## ScSbO4 (I-4m2)
PBEsol results
fully quasi-harmonic average linear thermal expansivity at 300 K using the PBEsol functional: 2.6 10⁻⁶/K
PBEsol share of the thermal expansion from γ > 0 modes offset by γ < 0 modes at 300 K: 36 %